## LaCoN3 (C2/m, #12)
hybrid DFT (HSE06) results
largest principal value of the lattice thermal conductivity tensor at room temperature (HSE06, phonon BTE): 3.41 W/m·K

## Mn5Ga2Si (100) surface (I4/mmm, #139)
DFT (r2SCAN) results
work function Φ: 4.51 eV

## L12 CrPt3 (Pm-3m, #221)
r2SCAN+rVV10 results
⟨ε2^inter⟩ (λ = 800–2500 nm): 36.8
volume-normalized absorption cross-section of a small spherical particle in water, averaged over λ = 700–1350 nm: 4.1 μm² per μm³
volume-normalized absorption cross-section of a small spherical particle in water, averaged over λ = 400–700 nm: 9.4 μm² per μm³

## Li2PbGeS4 (I-42m, #121)
r2SCAN+rVV10 results
a-axis lattice thermal conductivity at room temperature (r2SCAN, phonon BTE): 0.95 W/m·K
κph(300 K) parallel to b from the Peierls–Boltzmann equation at the r²SCAN level: 0.95 W/m·K
κph ∥ c (300 K, BTE, r2SCAN): 0.75 W/m·K
Λ50 at room temperature (phonon BTE, r2SCAN): 1.7 nm
isotropic average of the lattice thermal conductivity tensor at room temperature without isotopic disorder (phonon Boltzmann equation, r2SCAN meta-GGA): 0.90 W/m·K
r2SCAN BTE 4ph share of heat-carrying phonon scattering at room temperature: 32.6 %

## B3 aluminum arsenide
DD-RSH-CAM with spin-orbit coupling results
theoretical difference between the lowest direct and fundamental band gaps (E_dir − Eg) in DD-RSH-CAM: 0.87 eV

## CaMn(CO3)2 (R-3)
r2SCAN+U results
ρ: 3.17 g/cm^3
energy relative to the most stable decomposition products: -1 meV atom⁻¹
measured: density 3.12 g/cm³ (kutnohorite)

## ZnSc6S4 (Cmcm)
DFT (r2SCAN) results
shear elastic modulus: 53 GPa
modulus of elasticity: 134 GPa

## Ca(VO)2(PO4)2 (Fdd2, #43)
r2SCAN+U results
remark: the magnetic order is undecided
net magnetic moment μ: 0.13 μB per atom

## Li3V4O12 (P1, #1)
DFT (r2SCAN) results
shear elastic modulus: 38 GPa
modulus of elasticity: 97 GPa

## ScTiRu2 (311) surface (Fm-3m, #225)
DFT (r2SCAN) results
surface energy per unit area: 2.55 J m⁻²

## SrCu(SO3)2 (C2/c, #15)
r2SCAN+U results
heat of formation: -1.78 eV/atom

## BiInTe2 (R-3m, #166)
r2SCAN+rVV10 results
Λ50 at room temperature (phonon BTE, r2SCAN): 9.4 nm
r2SCAN BTE 4ph share of heat-carrying phonon scattering at room temperature: 16.1 %